Simulation summary

crystal	symmetry	system	functional	remark	result
amorphous In-Ga oxide (In:Ga = 1:5)	-	O atom (neighbours Ga at 1.85 Å (which has 4 O), Ga at 1.90 Å (4 O), Ga at 1.92 Å (5 O); 3.09 Å from the defect) at an O vacancy holding one H (charge -1; as H on metal; the missing O was bonded to 3 Ga; nearest metals Ga at 1.8 Å, Ga at 1.8 Å, Ga at 2.6 Å, Ga at 3.4 Å and Ga at 3.5 Å)	r2SCAN meta-GGA	such values missed their lab check; a learned potential made the glass; metals trap two of the electrons, and in HSE06 such forms are almost never as stable as charge +1; includes a lasting rearrangement of the glass	quadrupole coupling C_Q of ¹⁷O -3.95 MHz; field-gradient asymmetry η 0.80
hydroxylated α-Al2O3(0001), with 15.3 bridging OH per nm²	-	reaction O-SiH2(NHtBu)* + H2O → O-SiH2(OH)* + tBuNH2 (co-reactant's ligand exchange; following O-H* + SiH2(NHtBu)2 → O-SiH2(NHtBu)* + tBuNH2; the grafted Si is bonded to one O of the surface), 1.37 nm² cell	transition-state theory on RPBE//r2SCAN+rVV10	r2SCAN+rVV10 missed its lab check on barriers	log10 of the rate constant of crossing the barrier in s⁻¹ (from the adsorbed state, 300 °C) 1.3; log10 of the rate constant of crossing the barrier in s⁻¹ (from the adsorbed state, 400 °C) 2.8
reaction cyclo[CCCCHCH]* → CCHCHCC* on Al-terminated D023-ZrAl3(110)	-	-	harmonic transition-state theory on r2SCAN+rVV10//rev-vdW-DF2	the same calculation in rev-vdW-DF2 missed its lab check on barriers	log10 of the forward rate constant in s⁻¹ (200 °C) 3.3; log10 of the forward rate constant in s⁻¹ (300 °C) 5.0; log10 of the forward rate constant in s⁻¹ (400 °C) 6.2; log10 of the backward rate constant in s⁻¹ (300 °C) 5.3
Pd2Al3	P-3m1, trigonal	rearranged defect that replaces one Al with C	LAK + defect scattering theory	not checked against measurements; less reliable, as a host atom has left its site	residual resistivity in the dilute limit (averaged over directions) 41.8 μΩ cm per at.%
otherwise clean InP(111)A-2×2	-	reaction H2(g) + Cl* → H* + HCl(g) (exchange with a surface group; the molecule's H atom bonds to the surface group's Cl atom, and the rest of the molecule stays on the surface) at a surface In atom, a neighbouring P bears H, 1.80 nm² cell	rev-vdW-DF2//r2SCAN+rVV10	not checked against measurements; that state lies past the path's highest saddle	adsorption energy before reaction (negative if bound) -0.08 eV
SiH3N(CH3)2(ads) → SiH2N(CH3)2(ads) + H(ads) on Si-terminated IrSi(011), axes b < a < c, at an F precoverage of 5.1 nm⁻²	-	slab cell with a surface area of 1.57 nm²	r2SCAN+rVV10//rev-vdW-DF2	the same calculation in rev-vdW-DF2 missed its lab check on clean surfaces' barriers; any barrier to entering the layer is left out; only an estimate, as no saddle converged	energy of the transition state relative to the gas-phase reactant -1.15 eV
shorted capacitor of wurtzite Al0.67Sc0.33N (0001) on Pt(111) and under Nb-ended NbN(111)	-	8 cation planes thick, ordered alloy with zigzag chains of the rarer cation, fcc Pt and rock-salt NbN strained to fit the film, abrupt single-domain model, polarized toward the top interface	LDA on r2SCAN+rVV10 geometries	not checked against measurements; the top electrode is strained by up to 5.0%; a band edge is near the Fermi level in r2SCAN+rVV10, so carriers may spill into the film	out-of-plane electric field in the film (negative if it opposes the polarization) -7.2 MV/cm
amorphous Ga-Zn-O with Ga:Zn = 1:5	-	Zn atom (bonded to 4 O; 3.45 Å from the defect) at interstitial H (charge -1; as H on metal; nearest metals Zn at 1.7 Å, Zn at 1.7 Å, Zn at 2.2 Å, Zn at 2.8 Å and Zn at 3.4 Å)	HSE06 on r2SCAN geometries	such values missed their lab check; a learned potential made the glass; usually not the lowest form at this charge; the sign means little, as η is near 1	quadrupole coupling C_Q of ⁶⁷Zn 16.9 MHz
a-La2O3/a-HfO2 interface with a nearby oxygen vacancy	-	1.2 Å deep in the a-La2O3 layer measured from interface 1, bonded to 1 Hf and 3 La	HSE06 hybrid DFT	one site in one model	net spin moment (charge state +1) 1 μB; shortest distance across the vacancy, La-La (charge state +1) 3.46 Å; largest Hirshfeld spin of one atom, on Hf (charge state +1) 0.30 μB
the reaction Al(Me-amd)(C2H5)2* → Al(Me-amd)(C2H5)* + C2H5* on Al/Cu-terminated θ-CuAl2(101)	-	Me-amd: N,N'-dimethylacetamidinate	RPBE//rev-vdW-DF2	-	energy of the transition state relative to the gas-phase reactant 0.48 eV
amorphous In-Zn-O with In:Zn = 1:5	-	Zn atom (bonded to 4 O; 3.94 Å from the defect) at an O vacancy holding one H (charge -1; as H on metal; the missing O was bonded to 2 In and 2 Zn; nearest metals Zn at 1.8 Å, Zn at 2.0 Å, In at 2.3 Å, In at 2.7 Å and Zn at 3.4 Å)	r2SCAN meta-GGA	such values missed their lab check; a learned potential made the glass; it may ionize in a larger cell; metals trap two of the electrons, and in HSE06 such forms are almost never as stable as charge +1	quadrupole coupling C_Q of ⁶⁷Zn -15.2 MHz; field-gradient asymmetry η 0.59
gaseous Ru(O2CH)2	-	name: bis(formato)ruthenium	binary-encounter-Bethe (BEB) theory on G0W0 levels//ωB97X-D3(BJ)	not checked against measurements	peak total electron-impact ionization cross section 16.1 Å²; electron energy at the peak of the ionization cross section 90 eV
an O vacancy with added F near the interface of amorphous ZrO2 on amorphous SiO2	-	0.3 Å into the amorphous ZrO2 from interface 1	HSE06 hybrid DFT	one site in one model; a lower structure may be missing; not checked against measurements	binding energy (positive if bound) relative to a free F atom (Fermi level at the VBM of amorphous ZrO2) 2.77 eV; binding energy (positive if bound) relative to a free F atom (Fermi level at mid-gap of amorphous ZrO2) 5.30 eV
the reaction Rh(acac)3* → Rh(CH3C(O)CHC(CH2)O)(acac)2* + H* on Rh(211) precovered with 10.1 H per nm²	-	1.78 nm² cell, acac: acetylacetonate	harmonic transition-state theory on r2SCAN+rVV10//rev-vdW-DF2	the same calculation in rev-vdW-DF2 missed its lab check on clean surfaces' barriers; any barrier to entering the layer is left out; the slab's lower magnetic state isn't used; may be too fast, as any rise to the separated fragments isn't counted	log10 of the reaction probability per collision from the gas (300 °C, if the layer doesn't block it) 0.0
Mo3Si	Pm-3n	S trapped at a vacancy of Si, S next to 12 Mo, including the vacancy's formation, S taken from H2S with release of H2, removed Si referred to the pure element	r2SCAN meta-GGA	not checked against measurements	solution energy (without zero-point energy) 2.74 eV; solution energy (with zero-point energy) 2.64 eV
parallel MgBr2 homobilayer with the stacking sequence AbC BcA	-	stacking sequence read from the bottom up, capital letters denote anions	r2SCAN+rVV10	-	interlayer spacing between the facing atomic planes 3.311 Å; interlayer shear mode of rigid layers 14.1 cm-1; interlayer breathing mode of rigid layers 30.7 cm-1
TiN(100) (clean surface)	-	Cl atom (bonded to Ti of the surface) of reacted SiMe2Cl2 (split into C2H6ClSi (on Ti) and Cl (on Ti)), surface coverage 0.86 nm⁻²	r2SCAN ΔSCF on r2SCAN+rVV10 geometries	not checked against measurements; other products may be lower	core-level Cl 2p3/2 binding-energy shift (relative to Cl bonded to Si in gaseous SiMe2Cl2, after adding the adsorbate-free surface's work function) -5.04 eV; initial-state part of the Cl 2p3/2 shift (relative to Cl bonded to Si in gaseous SiMe2Cl2, after adding the adsorbate-free surface's work function) -2.52 eV; final-state (screening) part of the Cl 2p3/2 shift (relative to Cl bonded to Si in gaseous SiMe2Cl2, after adding the adsorbate-free surface's work function) -2.52 eV
Ge dangling bond back-bonded to three Ge atoms near the GeO2/Ge(001) interface	-	1.5 Å into the Ge from interface 2, total charge 0, reaction: Ge• + NH3 → Ge-NH2 + H	r2SCAN + harmonic transition-state theory	one path at one site in one model; the bonds that change differ from those named; the released atom ends up bonded, not free; an end point may not be fully relaxed; may include a change elsewhere in the stack; only H's modes are counted; no tunnelling; not checked against measurements	kinetic isotope effect on the forward rate, hydrogen over deuterium (at 125 °C) 4.9; kinetic isotope effect on the forward rate, hydrogen over deuterium (at 400 °C) 2.5; kinetic isotope effect on the reverse rate, hydrogen over deuterium (at 125 °C) 2.0; kinetic isotope effect on the reverse rate, hydrogen over deuterium (at 400 °C) 1.6
amorphous In-Ga-Zn oxide (In:Ga:Zn = 2:1:2)	-	O atom (bonded to 2 In, 1 Ga and 1 Zn at 1.92 to 2.22 Å), defect-free, quenched sample 7	r2SCAN with semicore states	such values missed their lab check; a learned potential made the glass	quadrupole coupling C_Q of ¹⁷O -2.45 MHz
free-standing (010) slab of antipolar orthorhombic (Pbca) Hf0.5Zr0.5O2 with 6 cation layers	-	indices defined for lattice constants 10.0, 5.2, 5.1 Å, hafnium and zirconium occupying alternate planes, double-sided adsorption with 2 HF per side in a 51 Å² cell	one-shot HSE06 on r2SCAN+rVV10 orbitals and geometries	not checked against measurements; the bare film is only metastable	energy change from the bare film (per HF taken up, negative if favorable) -2.468 eV
amorphous InGaZnO_x (In/Ga/Zn molar ratio 1/1/4)	-	O atom (bonded to 2 In and 2 Zn; 2.97 Å from the defect) at an O vacancy (charge 0; the missing O was bonded to 2 In and 2 Zn; nearest metals In at 1.5 Å, Zn at 1.8 Å, Zn at 2.2 Å, Ga at 3.0 Å and In at 3.1 Å)	r2SCAN meta-GGA	such values missed their lab check; a learned potential made the glass	quadrupole coupling C_Q of ¹⁷O 2.68 MHz; field-gradient asymmetry η 0.37
wurtzite AlN	P63mc	Zr on Al's site next to a vacancy of N, charge +1, spin 1/2, about Cs symmetry	PBEsol on HSE06 geometries	-	net spin on all the Al atoms 0.35 electrons; net spin on all the N atoms 0.23 electrons; net spin on all the Zr atoms 0.42 electrons
La- and P-codoped o-Hf0.5Zr0.5O2 (Pca2₁), La at 3.12% and P at 3.12% of the cation sublattice	-	0 GPa, one Hf15Zr15LaPO64 quasirandom supercell, lowest of the unconstrained ferroelectric switching paths found, 32 formula units	r2SCAN+rVV10	not checked against measurements; its saddle is one of uniform reversal	switching barrier 30.5 meV per formula unit
fluorinated bixbyite In2O3(111), with 10.1 F per nm²	-	etch step *InF4 + HCl(g) → *InF4-Cl + H (on 1 F) (HCl splitting its H-Cl bond), 1.78 nm² cell	r2SCAN+rVV10	the surface has many forms, and lower ones may exist; so low a frequency is only rough	lower bound on the transition state's imaginary frequency 89 cm-1